First-principles data

crystal & system & functional & remark & length of the shortest bond from chlorine to surface silver [Å] & Cl-Ag bond length to surface (max) [Å] & vertical distance above the highest heavy atom of the adsorbate-free surface [Å] \\
\hline
bare Ag(111) & Cl atom (bonded to 3 Ag of the surface) of the adsorbed product of the step TiCl4 → TiCl3* + Cl*, coverage 0.87 per nm² & r²SCAN+rVV10 & the product may have lower forms & 2.59 & 2.65 & 2.0 \\